native oxide of molybdenum, modeled as amorphous MoO3 with 4.1 OH per nm², H2 adsorbed on a full inhibitor layer of butylphosphonic acid (bound by BuPO3H2 + OH* → PC4H10O3* + H2O; 3.4 per nm²), 1.46 nm² cell, gas at 10 Pa by transition-state theory on r2SCAN+rVV10 (remark: this method missed its lab check on layers' densities and losses; one patch of a glass that a learned potential made; the reference surface relaxed to a lower form) → log10 of the equilibrium fractional coverage of the molecular (non-dissociated) precursor state at 250 °C, ignoring its reactions -7.7